{"formula": "Al6AsP2Sb3", "sg": "P31m", "xc": "DFT-r2SCAN", "hole mass (harmonic mean over directions) [m_e]": 0.278, "shear modulus (Hill average) [GPa]": 38.26, "Young's modulus (Hill average) [GPa]": 96.33, "highest zone-centre vibration of the computed cell [cm⁻¹]": 410.1, "energy of mixing from Al2AsSb and Al2PSb in the P3m1 structure [meV/atom]": -0.967}
{"formula": "ScCdInO4", "sg": "R3m, #160", "xc": "DFT-PBEsol", "hole mass (harmonic mean over directions) [m_e]": 1.974}
{"formula": "MgZn3Ge2Si2N8", "sg": "P1, #1", "xc": "DFT-PBE", "hole mass (harmonic mean over directions) [m_e]": 1.465, "energy of mixing from Mg2GeSiN4 and Zn2GeSiN4 in the Pc structure [meV/atom]": 0.315}
{"formula": "Cu4InGaAl2O8", "sg": "P2/m, #10", "xc": "revPBE", "remark": "doubtful", "hole mass (harmonic mean over directions) [m_e]": 3.607}
{"formula": "Al3As2P", "sg": "I-4m2", "xc": "MS2", "hole mass (harmonic mean over directions) [m_e]": 0.339}
{"formula": "ilmenite-type LiNbO3", "sg": "R-3", "xc": "DFT-PBE", "hole mass (harmonic mean over directions) [m_e]": 1.912}
{"formula": "TiSn2SiO8", "sg": "P3m1, #156", "xc": "DFT-PBE", "hole mass (harmonic mean over directions) [m_e]": 2.603}
{"formula": "Mg2GeSiN4", "sg": "P2_1, #4", "xc": "DFT-PBEsol", "hole mass (harmonic mean over directions) [m_e]": 1.600, "shear modulus (Hill average) [GPa]": 93.14, "Young's modulus (Hill average) [GPa]": 235.4, "Poisson's ratio (Hill average)": 0.264, "longitudinal speed of sound in a polycrystal [km/s]": 8.733, "transverse speed of sound in a polycrystal [km/s]": 4.948}
{"formula": "InGaSSe", "sg": "R3m, #160", "xc": "PBE+D3", "hole mass (harmonic mean over directions) [m_e]": 0.247}
{"formula": "WMoS2Se2", "sg": "Cm, #8", "case": "free-standing 2D crystal, 2 ML", "xc": "DFT (LDA)", "hole mass (harmonic mean over directions) [m_e]": 1.218}
{"formula": "Hf3Si3N8", "sg": "R3, #146", "xc": "DFT-PBE", "hole mass (harmonic mean over directions) [m_e]": 1.589}
{"formula": "Sc2TaNbO8", "sg": "P2, #3", "xc": "DFT-PBE", "remark": "doubtful", "hole mass (harmonic mean over directions) [m_e]": 2.571}
{"formula": "ordered InSe0.5S0.5", "sg": "P3m1, #156", "case": "free-standing 2D crystal, 2 ML", "xc": "GLLB-SC", "hole mass (harmonic mean over directions) [m_e]": 2.656}
{"formula": "TiSiC2", "sg": "R3m", "xc": "DFT-PBE", "hole mass (harmonic mean over directions) [m_e]": 1.422, "shear modulus (Hill average) [GPa]": 68.45, "Young's modulus (Hill average) [GPa]": 182.3, "elastic constant C11 [GPa]": 337.0, "elastic constant C12 [GPa]": 104.7}
{"formula": "MgGeSi2O6", "sg": "R3, #146", "case": "free-standing 2D crystal, number of layers: 1", "xc": "rev-vdW-DF2", "remark": "doubtful", "hole mass (harmonic mean over directions) [m_e]": 8.486}
{"formula": "MoSeTe", "sg": "R3m, #160", "xc": "optB88-vdW", "hole mass (harmonic mean over directions) [m_e]": 1.076}
{"formula": "SrMgAlTaO6", "sg": "F-43m, #216", "xc": "revPBE", "remark": "doubtful", "hole mass (harmonic mean over directions) [m_e]": 1.492}
{"formula": "Ag4AlIn3Te8", "sg": "C2, #5", "xc": "DFT-PBE", "remark": "doubtful: the gap is so narrow that the bands may be inverted", "hole mass (harmonic mean over directions) [m_e]": 0.091}
{"formula": "Al2AsSb", "sg": "Pmn21", "xc": "PBE+D4", "hole mass (harmonic mean over directions) [m_e]": 0.336}
{"formula": "Ca2ZrTiO6", "sg": "C2/m, #12", "xc": "DFT-PBE", "remark": "doubtful", "hole mass (harmonic mean over directions) [m_e]": 2.192}
{"formula": "ScAgP2S6", "sg": "P-31c, #163", "case": "free-standing 2D crystal, 2 ML", "xc": "DFT (LDA)", "remark": "doubtful: the k-points may have missed a band edge, or a crossing of bands", "hole mass (harmonic mean over directions) [m_e]": 1.551}
{"formula": "CdHgZn2Se4", "sg": "Pm, #6", "xc": "PBEsol+D3", "remark": "doubtful: the gap is so narrow that the bands may be inverted", "hole mass (harmonic mean over directions) [m_e]": 0.072}
{"formula": "ScInAl2N4", "sg": "P2/m, #10", "xc": "DFT (LDA)", "remark": "doubtful", "hole mass (harmonic mean over directions) [m_e]": 0.539}
{"formula": "Cs2SiCl5F", "sg": "I4mm, #107", "xc": "DFT (LDA)", "remark": "doubtful", "hole mass (harmonic mean over directions) [m_e]": 1.448}